First-principles data

Q: What does GGA-PBE give for an ultrathin sheet of SnSSe (remark: doubtful)?
A: The valence band maximum below the vacuum level is 6.4 eV.

Task: estimate the GGA-PBE result for a sheet of Hf2ZrS3Se3.
Answer: valence band maximum below the vacuum level 5.8 eV

Task: estimate the SCAN result for a sheet of In2Te3 (on the lattice of Sb2Te3).
Answer: valence band maximum below the vacuum level 5.0 eV

Q: What does rSCAN give for an ultrathin sheet of Bi2Sb4Te9 (strained +2% along both in-plane axes)?
A: The valence band maximum below the vacuum level is 5.4 eV.